* Ba6Pt2Se (space group R3): r²SCAN elastic stiffness C11 28.7 GPa, elastic stiffness C12 12.2 GPa, elastic stiffness C13 12.8 GPa, elastic stiffness C33 40.0 GPa, elastic stiffness C44 8.7 GPa, elastic stiffness C14 -0.5 GPa
* Ca4Pt (space group I41/amd): r²SCAN elastic stiffness C11 57.5 GPa, elastic stiffness C12 16.4 GPa, elastic stiffness C13 18.2 GPa, elastic stiffness C33 39.1 GPa, elastic stiffness C44 16.1 GPa, elastic stiffness C66 13.9 GPa
* RhYB$_{4}$ (space group Pbam, no. 55): r²SCAN elastic stiffness C11 480 GPa, elastic stiffness C12 106 GPa, elastic stiffness C13 104 GPa, elastic stiffness C22 476 GPa, elastic stiffness C23 108 GPa, elastic stiffness C33 399 GPa
* ZnCaGe (space group P6$_{3}$/mmc, no. 194): r²SCAN elastic stiffness C11 159 GPa, elastic stiffness C12 31.8 GPa, elastic stiffness C13 24.7 GPa, elastic stiffness C33 69.5 GPa, elastic stiffness C44 38.4 GPa
* Pd$_{2}$Y$_{3}$Si$_{4}$ (space group C2/m, no. 12): r²SCAN elastic stiffness C46 -1.0 GPa
* ordered LaGa$_{0.5}$Al$_{2.5}$ (space group Amm2, no. 38): r²SCAN elastic stiffness C11 155 GPa, elastic stiffness C12 37.4 GPa, elastic stiffness C13 35.4 GPa, elastic stiffness C22 95.5 GPa, elastic stiffness C23 49.2 GPa, elastic stiffness C33 103 GPa
* AgCu$_{7}$ (space group Cmmm, no. 65): r²SCAN elastic stiffness C44 83.5 GPa, elastic stiffness C55 34.5 GPa, elastic stiffness C66 82.7 GPa
* Ca3Ag2Au (space group Cmmm): r²SCAN elastic stiffness C44 20.1 GPa, elastic stiffness C55 19.8 GPa, elastic stiffness C66 10.6 GPa